Simulation summary

Compound; Space group; Case; Method; Remark; Net moment [μB/atom]; observed
Fe₃Ni₂; Fmmm, no. 69; -; rSCAN; -; 1.86; Fe0.6Ni0.4 (alloy, Fm-3m): saturation moment per atom 1.82 μB
FePd₆Au; P4/mmm, no. 123; -; revTPSS; -; 0.63; -
CoPtAl₂; P4/mmm, no. 123; under biaxial strain of +2% in the (001) plane, other dimensions fixed; DFT (r2SCAN); -; 0.22; -
Mn₂AlC₂; Cmmm, no. 65; -; DFT (PBE); -; 0.16; -
Nd₂MnO₄; Fmmm, no. 69; at the lattice parameters of Nd₂CoO₄; DFT (r2SCAN); -; 0.00; -
Ca₅V₅O₁₄; P1, no. 1; -; PBE+U; -; 0.29; -
MnPtNi₂; Pmmm, no. 47; +1% [001] uniaxial strain; DFT-LDA; -; 1.16; -
Cu₂Zn₃O₅; Imm2, no. 44; -; DFT (PBEsol); -; 0.12; -
RuNi2Ga; Fm-3m; at 12 GPa; DFT (PBE); -; 0.26; -
Mn₂OS; R3̄m, no. 166; FM spin arrangement; DFT (r2SCAN); -; 2.33; -
Fe3Co2Ni7; Pmmm; -1% biaxial strain in the (001) plane; DFT (PBE); -; 1.30; -
CuMnO₂; C2/m, no. 12; -; PW91; not the ground state; 1.00; -
L10 CoNi; -; -; DFT (PBEsol); -; 1.16; Co0.5Ni0.5 (alloy, Fm-3m): saturation moment per atom 1.14 μB
Sr₅V₂Mn₃O₁₅; P1, no. 1; -; PBE+U; -; 0.04; -
CoCu; Cmmm, no. 65; under 6 GPa; DFT (PBEsol); -; 0.79; -
VPd₃Ni₂SiGe₂; Pm, no. 6; +1.2% (001) biaxial strain; DFT (PBEsol); -; 0.14; -